{"compound": "CuAl2O4 spinel", "system": "rhenium-for-aluminum substitution (ReAl), 1-in-8 replacement", "method": "DFT (PBEsol)", "remark": "doubtful", "density of states within about 0.4 eV of the Fermi energy [states/eV per atom]": 0.451, "cell spin magnetic moment [Bohr magnetons]": 0.001, "maximum spin magnetic moment on a single atom [Bohr magnetons]": 0.782}
{"compound": "PdAl2", "space_group": "Fm-3m", "method": "DFT-LDA", "density of states within about 0.4 eV of the Fermi energy [states/eV per atom]": 0.380}
{"compound": "YRhGe", "space_group": "Pnma", "system": "neutral H interstitial, 24-atom cell", "method": "r2SCAN+D3(BJ)", "density of states within about 0.4 eV of the Fermi energy [states/eV per atom]": 0.461}
{"compound": "tetragonal Y4Ni8AlGaGe6", "space_group": "I-42m", "method": "DFT (PBEsol)", "density of states within about 0.4 eV of the Fermi energy [states/eV per atom]": 0.601, "G_VRH [GPa]": 56.87, "Young's modulus (Voigt–Reuss–Hill average) [GPa]": 149.7, "highest phonon frequency at q = 0 for the cell used in the calculation [1/cm]": 333.0, "energy of mixing ΔE_mix (reference states: Y2Ni4GaGe3 and Y2Ni4AlGe3, both in space group P-4m2) [meV atom⁻¹]": -0.406, "Poisson's ratio (Voigt–Reuss–Hill average)": 0.316}
{"compound": "AgGa2Al5", "space_group": "C2/m", "system": "neutral Ag-on-Al antisite (site 4 of 4), 32-atom cell", "method": "hybrid DFT (HSE06)", "density of states within about 0.4 eV of the Fermi energy [states/eV per atom]": 0.302}
{"compound": "tetragonal BaLa2Zn3", "space_group": "P4/mmm", "method": "hybrid DFT (HSE06)", "density of states within about 0.4 eV of the Fermi energy [states/eV per atom]": 0.717}
{"compound": "tetragonal LiZnSc4Ni2", "space_group": "P4/mmm", "method": "DFT (PBEsol)", "density of states within about 0.4 eV of the Fermi energy [states/eV per atom]": 0.769, "energy of mixing ΔE_mix (reference states: LiSc2Ni and ZnSc2Ni, both in space group P4/mmm) [meV atom⁻¹]": -12.91}
{"compound": "tetragonal Mg3ZrIr4", "space_group": "P4/mmm", "method": "HSE12s", "density of states within about 0.4 eV of the Fermi energy [states/eV per atom]": 0.285}
{"compound": "tetragonal Hf2Si", "space_group": "I4/mcm", "method": "optB88-vdW", "density of states within about 0.4 eV of the Fermi energy [states/eV per atom]": 0.472}
{"compound": "Mn3Rh2Se8", "space_group": "C2/m", "system": "Ir substituting for Rh, 1 in 4", "method": "DFT (PBEsol)", "remark": "not the ground state", "density of states within about 0.4 eV of the Fermi energy [states/eV per atom]": 0.477, "spin polarisation of the electronic states near the Fermi level [%]": -12.52, "cell spin magnetic moment [Bohr magnetons]": 21.73, "maximum spin magnetic moment on a single atom [Bohr magnetons]": 4.145}
{"compound": "tetragonal La4GeAs2", "space_group": "I-42d", "method": "optB88-vdW", "density of states within about 0.4 eV of the Fermi energy [states/eV per atom]": 0.841}
{"compound": "Mg4PtSi2", "space_group": "R-3m", "system": "Ag substituting for Pt, 1 in 4", "method": "DFT (PBEsol)", "density of states within about 0.4 eV of the Fermi energy [states/eV per atom]": 0.330}
{"compound": "hexagonal TaIrAl", "space_group": "P-62m", "method": "hybrid DFT (HSE06)", "density of states within about 0.4 eV of the Fermi energy [states/eV per atom]": 0.302}
{"compound": "monoclinic WPt2Ni2", "space_group": "C2/m", "system": "neutral tungsten-site vacancy (VW), cell size N_atoms = 30", "method": "hybrid DFT (HSE06)", "density of states within about 0.4 eV of the Fermi energy [states/eV per atom]": 0.632}
{"compound": "rhombohedral SrSc2FeO6", "space_group": "R-3", "method": "hybrid DFT (HSE06)", "density of states within about 0.4 eV of the Fermi energy [states/eV per atom]": 0.270, "spin polarisation of the electronic states near the Fermi level [%]": 100, "maximum spin magnetic moment on a single atom [Bohr magnetons]": 3.729}
{"compound": "rhombohedral Cr2MoVO6", "space_group": "R3", "system": "antimony-for-chromium substitution (Sb_Cr) (site 2 of 2), 1-in-8 replacement", "method": "hybrid DFT (HSE06)", "remark": "doubtful: it relaxed to a cell whose proportions differ from the given one's by over 8%", "density of states within about 0.4 eV of the Fermi energy [states/eV per atom]": 0.000, "cell spin magnetic moment [Bohr magnetons]": 1, "maximum spin magnetic moment on a single atom [Bohr magnetons]": 2.531}
{"compound": "tetragonal HfZrNb2Sn2", "space_group": "I4mm", "method": "DFT (PBEsol)", "density of states within about 0.4 eV of the Fermi energy [states/eV per atom]": 0.573}
{"compound": "orthorhombic GeSi6C", "space_group": "Pmm2", "system": "arsenic-for-silicon substitution (AsSi) (site 1 of 6), 1-in-48 replacement", "method": "DFT (r2SCAN)", "density of states within about 0.4 eV of the Fermi energy [states/eV per atom]": 0.095}
{"compound": "tetragonal Ba2Ag4BiAs3", "space_group": "P-4m2", "method": "DFT (r2SCAN)", "remark": "doubtful", "density of states within about 0.4 eV of the Fermi energy [states/eV per atom]": 0.258}
{"compound": "tetragonal Mg7Au2In", "space_group": "I4/mmm", "method": "hybrid DFT (HSE06)", "density of states within about 0.4 eV of the Fermi energy [states/eV per atom]": 0.337}
{"compound": "Li2ScMnSe4", "space_group": "P2/m", "system": "neutral Mn vacancy, 32-atom cell", "method": "r2SCAN+rVV10", "density of states within about 0.4 eV of the Fermi energy [states/eV per atom]": 0.221, "spin polarisation of the electronic states near the Fermi level [%]": 46.51, "cell spin magnetic moment [Bohr magnetons]": 9.086, "maximum spin magnetic moment on a single atom [Bohr magnetons]": 3.699}
{"compound": "Pt2SSe3", "system": "Sb substituting for Se (site 5 of 6) in a sheet, 8.33% Sb", "method": "DFT (PBEsol)", "density of states within about 0.4 eV of the Fermi energy [states/eV per atom]": 0.427}
{"compound": "CaPdIn5", "space_group": "P4/mmm", "system": "neutral In vacancy (12-fold site), 28-atom cell", "method": "DFT (r2SCAN)", "density of states within about 0.4 eV of the Fermi energy [states/eV per atom]": 0.363}
{"compound": "monoclinic TiAg2Cu3Al4", "space_group": "Cm", "system": "cadmium-for-silver substitution (CdAg) (13-fold site), 1-in-6 replacement", "method": "DFT (r2SCAN)", "density of states within about 0.4 eV of the Fermi energy [states/eV per atom]": 0.476}